Computed values

At the RPBE//r²SCAN+rVV10 level, the reaction Y-O-H* + SiCl4 → Y-O-SiCl3* + HCl (next cycle's ligand exchange; following O-H* + YCp3 → O-Y(C5H5)2* + CpH and then O-Y(C5H5)2* + H2O → O-Y(C5H5)(OH)* + CpH and then O-Y(C5H5)(OH)* + H2O → O-Y(OH)2* + CpH; the grafted Y is bonded to three O and one OH of the surface) on α-cristobalite SiO$_2$(101) with a single-silanol surface concentration of 4.9 × 10¹⁴ cm⁻² (simulation cell of area 1.63 nm²) (remark: r2SCAN+rVV10 missed its lab check on barriers; a barrierless path may exist; a higher saddle may lie on the way; a surface group had already gained or lost an atom, unlike in the equation; the starting fragment isn't quite the equation's) shows an activation barrier (from the adsorbed state) of 0.42 eV, a transition-state energy (relative to the separated reactants) of 0.47 eV, a reverse barrier (largest rise from a minimum to a saddle) of 1.18 eV and an overall barrier (largest rise from any state to a later one, desorption included) of 0.47 eV.
At the rev-vdW-DF2//r²SCAN+rVV10 level, the reaction SiHCl2* → SiHCl* + Cl* (decomposition of an adsorbed fragment; the group's Cl moves to a surface Si atom that is three or more bonds from its site, and its Si atom bonds to a surface Si atom that is two bonds from its site) at the two atoms of one dimer (Si-SiHCl2 and Si-H) on otherwise unpassivated Si(001)-(2×1) (surface supercell of 2.36 nm²) (remark: r2SCAN+rVV10 missed its lab check on barriers; a state with two lone dangling bonds may have a lower, spin-polarized form; the reference surface relaxed to a lower form) shows an activation barrier of 0.53 eV and a reverse barrier of 0.81 eV.
At the HSE06-D3(BJ)//r²SCAN+rVV10 level, the reaction Si2H5* → SiH(SiH3)* + H* (decomposition of an adsorbed fragment; the group's H moves to a surface Ge atom that is bonded to its site, and its Si atom bonds to a surface Ge atom that is bonded to its site) at neighbouring atoms of two dimers in one row (Ge-Si2H5 and Ge-H) on otherwise unpassivated Ge(001)-(2×1) (surface supercell of 2.56 nm²) (remark: r2SCAN+rVV10 missed its lab check on barriers; a state with two lone dangling bonds may have a lower, spin-polarized form) shows an activation barrier (from the start of the path) of 0.70 eV and a reverse barrier of 0.51 eV.